Simulation summary

When Mg2CdZnTe4 (Cm, #8) (-1.5% uniaxial deformation along [001], cell otherwise fixed) is calculated with HLE17, the hole eff. mass (directional harmonic avg.) is 0.475 m_e.
When BaAgNaSe2 (Cmme) is calculated with HSE06 hybrid DFT (remark: doubtful), the hole eff. mass (directional harmonic avg.) is 1.617 m_e.
We ran SCAN on Cs2GeClBr3 (Immm, #71) (-2% (001) biaxial strain) and found that its hole eff. mass (directional harmonic avg.) is 0.166 m_e.
We ran LAK on Ba2ScBiO6 (Fm-3m, #225) (remark: doubtful) and found that its hole eff. mass (directional harmonic avg.) is 1.246 m_e.
When ilmenite nickel titanate is calculated with HSE06 hybrid DFT, the hole eff. mass (directional harmonic avg.) is 1.346 m_e and the maximum spin magnetic moment on a single atom is 1.720 μB. Experimentally, NiTiO3 (R-3) has an ordered moment of 2.2 μB (trigonal, for Ni, 4.2 K).
When KSbF6 (Fm-3m) is calculated with DFT-LDA (remark: doubtful), the hole eff. mass (directional harmonic avg.) is 8.789 m_e.
We ran BEEF-vdW on C7H3IN4 (P21, #4) and found that its hole eff. mass (directional harmonic avg.) is 2.161 m_e.
We ran r2SCAN+D3(BJ) on hexachlorobenzene (C6Cl6) (+1% (100) biaxial strain) and found that its hole eff. mass (directional harmonic avg.) is 3.098 m_e, its energy difference ΔE with respect to the unstrained lattice is 0.136 meV/atom and its avg. in-plane stress (+ = tension) is 0.140 GPa.
We ran rVV10 on C6Al2Cl10N2Se4 (P-1, #2) (remark: doubtful) and found that its hole eff. mass (directional harmonic avg.) is 3.501 m_e.
When LaLuTa2N4O2 (Fmm2, #42) is calculated with vdW-DF-cx, the hole eff. mass (directional harmonic avg.) is 0.423 m_e.
We ran r2SCAN meta-GGA on In3Al3P4As2 (P3m1) (+3% biaxial strain in the (0001) plane, other dimensions held) and found that its hole eff. mass (directional harmonic avg.) is 0.261 m_e, its energy difference ΔE with respect to the unstrained lattice is 22.48 meV/atom and its avg. in-plane stress (+ = tension) is 4.735 GPa.
When SbNO (I212121, #24) (-4.5% uniaxial deformation along [001], cell otherwise fixed) is calculated with r2SCAN meta-GGA, the hole eff. mass (directional harmonic avg.) is 2.638 m_e, the energy difference ΔE with respect to the unstrained lattice is 3.562 meV/atom and the longitudinal stress in uniaxial tension (+) or compression (−) is -1.260 GPa.
We ran r2SCAN meta-GGA on In4Hf2GeO12 (P1, #1) (in the In4Hf2SnO12 lattice) (remark: doubtful) and found that its hole eff. mass (directional harmonic avg.) is 5.383 m_e.
When WMo3Se8 (P-6m2, #187) (-2% (0001) biaxial strain) is calculated with GFN1-xTB (tight binding) (remark: doubtful: it relaxed to a cell whose proportions differ from the given one's by over 8%), the hole eff. mass (directional harmonic avg.) is 1.099 m_e, the energy difference ΔE with respect to the unstrained lattice is 8.418 meV/atom and the avg. in-plane stress (+ = tension) is -3.508 GPa.
When PtSeO4 (Cmcm, #63) (at a pressure of 5 GPa) is calculated with DFT (PBEsol), the hole eff. mass (directional harmonic avg.) is 1.800 m_e.
When Rb6H4ClF (C2/m, #12) (in the K6H4ClF lattice) is calculated with r2SCAN+D3(BJ) (remark: doubtful), the hole eff. mass (directional harmonic avg.) is 1.593 m_e.
We ran mBJ on Sr2UCdO6 (Fm-3m, #225) (remark: doubtful) and found that its hole eff. mass (directional harmonic avg.) is 1.220 m_e.
When Sn2Pb2SSe3 (P3m1, #156) (at a pressure of 4.5 GPa) is calculated with DFT-LDA, the hole eff. mass (directional harmonic avg.) is 0.142 m_e.
We ran rVV10 on C4S6 (P21/c, #14) (-3% (010) biaxial strain) and found that its hole eff. mass (directional harmonic avg.) is 1.819 m_e, its energy difference ΔE with respect to the unstrained lattice is 1.495 meV/atom and its avg. in-plane stress (+ = tension) is -0.445 GPa.
When CdI2-type silicon disulfide (P-3m1, #164) (+4.5% shear, axes [0001] and [11-20]) is calculated with rMS-RPBEl (remark: doubtful), the hole eff. mass (directional harmonic avg.) is 0.539 m_e.
When CS14 (R-3m, #166) (at a pressure of 1 GPa) is calculated with r2SCAN+D3(BJ), the hole eff. mass (directional harmonic avg.) is 2.447 m_e.
When Rb2CaMgSb2 (P-4m2, #115) (+1% uniaxial deformation along [001], cell otherwise fixed) is calculated with HSE06 hybrid DFT (remark: doubtful), the hole eff. mass (directional harmonic avg.) is 0.792 m_e.
We ran r2SCAN meta-GGA on Au4CoSn2S7 (C2, #5) (remark: not the ground state; doubtful) and found that its hole eff. mass (directional harmonic avg.) is 1.629 m_e.
We ran r2SCAN meta-GGA on Mg5ZnSe3Te3 (P3m1, #156) (+0.75% (11-20) biaxial strain) and found that its hole eff. mass (directional harmonic avg.) is 0.407 m_e, its energy difference ΔE with respect to the unstrained lattice is 0.712 meV/atom and its avg. in-plane stress (+ = tension) is 0.546 GPa.